{"compound": "aqueous-phase scission of the Si-C linkage by H3PO4 in the Si(OH)F2-CH3 cluster representing a low-κ SiCOH dielectric", "system": "3 further explicit waters, etchant at 1 mol/L, associative path", "method": "ωB97M-V/C-PCM//B3LYP-D4", "remark": "this method missed its lab check", "Gibbs energy barrier at 25 °C (largest rise from the reactants or any minimum reached first) [kJ/mol]": 169.0, "log10 of the Eyring rate per bond in s⁻¹ (25 °C, 1 mol/L of etchant)": -16.8}
{"compound": "cleavage of the Al–N bond by aqueous HF2⁻ in the AlF2(H2O)-NHAl(OH)2(H2O) cluster model of AlN", "system": "3 further explicit waters, etchant at 1 mol/L, a path on which the metal first binds the new group", "method": "ωB97M-V/C-PCM//B3LYP-D4", "remark": "this method missed its lab check; the metal has fewer neighbors than in many solids, so may react far more easily than its film; the metal may hold too few waters; ωB97M-V's barriers on metals are below measured ones; forms with a further bridge, which can be much lower, were left out", "Gibbs energy barrier at 25 °C (largest rise from the reactants or any minimum reached first) [kJ/mol]": 43.6, "log10 of the Eyring rate per bond in s⁻¹ (25 °C, 1 mol/L of etchant)": 5.2}
{"compound": "Si-H cleavage in SiH(NH2)2-H + OH⁻ (aq) (model cluster of hydrogen-rich nitride or polysilazane)", "system": "3 further explicit waters, etchant at 1 mol/L, an alternative to the lowest path found, associative path", "method": "PBE0-D3(BJ)/SMD//B3LYP-D4", "remark": "this method missed its lab check", "Gibbs energy barrier at 25 °C (largest rise from the reactants or any minimum reached first) [kJ/mol]": 58.8}
{"compound": "Ge–Si bond scission in aqueous GeH(SiH3)(OH)-SiH3, a molecular model of SiGe, by H2O with the aid of NH3", "system": "3 further explicit waters, etchant at 1 mol/L, an alternative to the lowest path found, direct path with no adduct", "method": "ωB97M-V/SMD//B3LYP-D4", "remark": "this method missed its lab check; ωB97M-V's barriers for Ge and SiGe are far above those from measured etch rates", "Gibbs energy barrier at 25 °C (largest rise from the reactants or any minimum reached first) [kJ/mol]": 124.5}